First-principles data

* CaAu4Zn in Cmcm: DFT-r2SCAN imaginary part of the interband dielectric function at 3 eV 5.3, imaginary part of the interband dielectric function at 5 eV 4.8